Calculated properties

According to r2SCAN, Sn6Fe6Tb (Cmcm, no. 63) has an enthalpy of formation of -0.08 eV/atom.

At the r2SCAN level, Cu9Mn3Pr2As7 (P-6, no. 174) shows an enthalpy of formation of -0.46 eV/atom.

At the r2SCAN level, BeCo2 (I4/mmm, no. 139) shows an enthalpy of formation of -0.11 eV/atom.

At the r2SCAN+rVV10 level, RhY4Cl5 (C2/m, no. 12) shows an enthalpy of formation of -1.97 eV/atom.

At the r2SCAN level, Au3AgSr3 (C2/m, no. 12) shows an enthalpy of formation of -0.70 eV/atom.

According to r2SCAN, AlZn5Ba4 (I4mm, no. 107) has an enthalpy of formation of -0.13 eV/atom.

At the r2SCAN level, Co4VZr (F-43m, no. 216) shows an enthalpy of formation of -0.10 eV/atom.

At the r2SCAN level, Fe3MnS4 (P-43m, no. 215) shows an enthalpy of formation of -0.59 eV/atom.

According to r2SCAN+rVV10, In2BaAs2 (R-3m, no. 166) has an enthalpy of formation of -0.80 eV/atom.

According to r2SCAN, LaSF (P63/mmc) has an enthalpy of formation of -3.43 eV/atom.

According to r2SCAN, Au9Ag2Mn (P4/mmm, no. 123) has an enthalpy of formation of -0.11 eV/atom.

According to r2SCAN, TaNpKO6 (Imma, no. 74) has an enthalpy of formation of -2.92 eV/atom.

According to r2SCAN+rVV10, C5H11N3S (P21/c, no. 14) has an enthalpy of formation of -0.14 eV/atom.

According to r2SCAN, TcAgLiCl6 (P-31c, no. 163) has an enthalpy of formation of -1.18 eV/atom.

At the r2SCAN level, SnNiMg2 (P63/mmc, no. 194) shows an enthalpy of formation of -0.22 eV/atom.

According to r2SCAN+rVV10, ordered NaMg0.5Zn0.5Bi (Ibam, no. 72) has an enthalpy of formation of -0.39 eV/atom.

According to r2SCAN, Nb5Se2S2 (C2/m, no. 12) has an enthalpy of formation of -0.92 eV/atom.

At the r2SCAN+U+rVV10 level, FeTlNaBr5 (C2/c, no. 15) shows an enthalpy of formation of -0.97 eV/atom.

According to r2SCAN, La2NiGe3 (Fmmm) has an enthalpy of formation of -0.87 eV/atom.

At the r2SCAN+rVV10 level, C17H15ClO2S (P-1) shows an enthalpy of formation of -0.11 eV/atom.

According to r2SCAN, CaAg2SbS4 (I-4m2) has an enthalpy of formation of -0.71 eV/atom.

According to r2SCAN, Cu2MnSiSe4 (I-42m) has an enthalpy of formation of -0.51 eV/atom.

At the r2SCAN level, Hf4ZrCu (P4/mmm) shows an enthalpy of formation of -0.03 eV/atom.

According to r2SCAN, PaCr2RbO8 (C2/m, no. 12) has an enthalpy of formation of -2.49 eV/atom.